Computed values

At the r²SCAN+rVV10 level, Ba3Ga2Sb4 (C2/m) shows a B_0 of 35 GPa.

According to DFT-r2SCAN, Y4Rh3Ir (P4/mmm) has a formation energy of -0.88 eV atom⁻¹.

According to DFT-r2SCAN, Zr4Fe3Ru (P4/mmm) has an orbital-resolved DOS at E_F for Zr 4d (eV⁻¹ per Zr atom) of 0.24, an orbital-resolved DOS at E_F for Fe 3d (eV⁻¹ per Fe atom) of 0.29 and an orbital-resolved DOS at E_F for Ru 4d (eV⁻¹ per Ru atom) of 0.13.

At the DFT-r2SCAN level, KNaPaF6 (P-3) shows an energy above the convex hull of 0.0 meV per atom, an E_coh of 5.22 eV atom⁻¹, a theoretical density of 5.12 g/cc and a formation energy with SOC of -3.714 eV atom⁻¹.